Formula  Space group  Case  Functional  Remark  Result
cubic gallium arsenide  -  vanadium on the Ga site, defect conc. 1E20/cm³, zero charge, 2 unpaired e⁻  PBEsol (partly with r2SCAN force constants) + T-matrix and Boltzmann transport  the same calculation in r2SCAN missed its lab check; leaves out scattering by the defect's spin or reorientation; from a small supercell, whose images affect the defect strongly  reduction of the lattice thermal conductivity at 300 K 24 %; added thermal resistivity at 300 K 8.7 m K/kW
4H-silicon carbide  #186  Cd on the Si site, 4H phase, 1×10²⁰ cm⁻³ defects on Si h sites, charge state -2, without free-carrier scattering, orientationally averaged  HSE06 (partly with r2SCAN force constants) + T-matrix and Boltzmann transport  the same calculation in r2SCAN missed its lab check on dopants that give free carriers; the defect's scattering is probably a little low; from a small supercell, whose images affect the defect strongly  reduction of the lattice thermal conductivity at 300 K 64 %; added thermal resistivity at 300 K 3.8 m K/kW
wurtzite gallium nitride  -  O interstitial defect, charge state 0, defect concentration 1×10²⁰ cm⁻³, orientational average  r2SCAN + T-matrix and Boltzmann transport  this method missed its lab check; rough, as an atom is too loosely held to be harmonic  reduction of the lattice thermal conductivity at 300 K 59 %; added thermal resistivity at 300 K 6.0 m K/kW
α-alumina  -  Sb on the Al site, charge state 0, defect concentration 1×10²⁰ cm⁻³, orientational average  HSE06 (partly with r2SCAN force constants) + T-matrix and Boltzmann transport  the same calculation in r2SCAN missed its lab check; may not be converged in the phonon mesh  reduction of the lattice thermal conductivity at 300 K 32 %; added thermal resistivity at 300 K 12 m K/kW
wurtzite AlN  P63mc  Sb on Al's site, neutral, 1e20 defects/cm³, averaged over directions  r2SCAN + T-matrix and Boltzmann transport  this method missed its lab check  reduction of the lattice thermal conductivity at 300 K 70 %; added thermal resistivity at 300 K 6.9 m K/kW
beta-silicon nitride  #176  Mg interstitial defect, charge state +2, free-carrier scattering neglected, defect concentration 1 × 10²⁰ cm⁻³, directionally averaged  HSE06 (partly with r2SCAN force constants) + T-matrix and Boltzmann transport  the same calculation in r2SCAN missed its lab check on dopants that give free carriers; the defect's scattering is probably a little low; this method makes the pure crystal's conductivity far too high; a defect's relative effect may be much too large; rough, as an atom is too loosely held to be harmonic  reduction of the lattice thermal conductivity at 300 K 29 %
C  Fd-3m  interstitial B, charge -1, no free-carrier scattering, 1e20 defects/cm³  HSE06 (partly with r2SCAN force constants) + T-matrix and Boltzmann transport  the same calculation in r2SCAN missed its lab check on dopants that give free carriers; from a small supercell, whose images affect the defect strongly  reduction of the lattice thermal conductivity at 300 K 65 %; added thermal resistivity at 300 K 0.72 m K/kW
zinc blende boron nitride  -  Al on the B site, neutral defects at 1e20 cm⁻³  PBEsol (partly with r2SCAN force constants) + T-matrix and Boltzmann transport  the same calculation in r2SCAN missed its lab check  reduction of the lattice thermal conductivity at 300 K 47 %; added thermal resistivity at 300 K 1.0 m K/kW
beta-gallium oxide  #12  Y on the Ga site, octahedral Ga position, charge q = 0, defect density 1e20 cm⁻³, isotropic average  r2SCAN + T-matrix and Boltzmann transport  this method missed its lab check; probably a little high, from the phonon mesh  reduction of the lattice thermal conductivity at 300 K 19 %; added thermal resistivity at 300 K 12 m K/kW
zinc blende Ge0.5Si0.5  -  Ca on the Si site, 1×10²⁰ cm⁻³ of off-center calcium in the -2 charge state, ordered host model, no scattering by free electrons or holes  HSE06 (partly with r2SCAN force constants) + T-matrix and Boltzmann transport  the same calculation in r2SCAN missed its lab check on dopants that give free carriers; from a small supercell, whose images affect the defect strongly; the real, disordered material conducts heat much less well  reduction of the lattice thermal conductivity at 300 K 74 %; added thermal resistivity at 300 K 21 m K/kW
rhombohedral indium gallium zinc oxide  #160  Fe on the In site, ordered structure, neutral defect, 5 unpaired electrons, defect concentration 1 × 10²⁰ cm⁻³, directionally averaged  PBEsol (partly with r2SCAN force constants) + T-matrix and Boltzmann transport  the same calculation in r2SCAN missed its lab check; leaves out scattering by the defect's spin or reorientation; the real, disordered material conducts heat much less well; probably a little high, from the phonon mesh  reduction of the lattice thermal conductivity at 300 K 5.1 %; added thermal resistivity at 300 K 2.3 m K/kW
diamond cubic silicon  -  Cu substitutional, q = -1, n_def = 1 × 10²⁰ cm⁻³, no scattering by free carriers  HSE06 (partly with r2SCAN force constants) + T-matrix and Boltzmann transport  the same calculation in r2SCAN missed its lab check on dopants that give free carriers; rough, as its electronic state depends on the k-points; the force constants are rough  reduction of the lattice thermal conductivity at 300 K 70 %; added thermal resistivity at 300 K 13 m K/kW
cubic magnesium oxide  #225  Bi on the Mg site, q = +1, n_def = 1 × 10²⁰ cm⁻³, no scattering by free carriers  r2SCAN + T-matrix and Boltzmann transport  this method missed its lab check on dopants that give free carriers; the defect's scattering is probably a little low  reduction of the lattice thermal conductivity at 300 K 39 %; added thermal resistivity at 300 K 12 m K/kW
zinc blende gallium phosphide  #216  O on the P site, q = -1, n_def = 1 × 10²⁰ cm⁻³, no scattering by free carriers  r2SCAN + T-matrix and Boltzmann transport  this method missed its lab check on dopants that give free carriers; the defect's scattering is probably a little low  reduction of the lattice thermal conductivity at 300 K 62 %; added thermal resistivity at 300 K 15 m K/kW
B3 aluminum arsenide  -  aluminum monovacancy (V_Al), q = -3, n_def = 1 × 10²⁰ cm⁻³, no scattering by free carriers  PBEsol (partly with r2SCAN force constants) + T-matrix and Boltzmann transport  the same calculation in r2SCAN missed its lab check on dopants that give free carriers; the defect's scattering is probably a little low; the change in the bonds probably reaches beyond the atoms calculated; a lower structure may have been missed; this charge state may not be the stable one  reduction of the lattice thermal conductivity at 300 K 66 %; added thermal resistivity at 300 K 28 m K/kW
cubic boron arsenide  -  F on the As site, neutral, F relaxed off-center, defect concentration 1 × 10²⁰ cm⁻³  HSE06 (partly with r2SCAN force constants) + T-matrix and Boltzmann transport  the same calculation in r2SCAN missed its lab check; from a small supercell, whose images affect the defect strongly  reduction of the lattice thermal conductivity at 300 K 94 %; added thermal resistivity at 300 K 9.4 m K/kW